{"formula": "aqueous [Cu(C7H5O3)(OH)]⁻", "case": "linear, singlet, ligand bound by 1 carboxyl O, protonated at phenolic O; ligand, in any protonation state: salicylate", "xc": "ωB97M-V/SMD//B3LYP-D4 with no outer waters", "net atomic charge of copper from intrinsic atomic orbitals [e]": 0.67, "intrinsic atomic orbital charge on the salicylate ligand [e]": -0.85, "OH ligand charge (IAO) [e]": -0.82, "maximum hydrogen IAO charge [e]": 0.389}
{"formula": "uncovered Cu(111) substrate", "case": "one impact of a neutral 25 eV Ne atom, 0 K slab, normal-incidence trajectory whose line lies 0.71 Å and 1.90 Å from two Cu atoms at the top", "xc": "r2SCAN molecular dynamics", "remark": "not checked against measurements; the pseudopotentials make the closest collision's repulsion too low; one trajectory, not a mean", "no. of slab bonds still broken at the end": 0.00}